Simulation summary

DFT (r2SCAN) run on Fe6RhP (space group I4/mmm) finished: atomic volume = 12 A^3/atom
DFT (r2SCAN) run on Mn2CoGa (space group R-3m) finished: atomic volume = 13 A^3/atom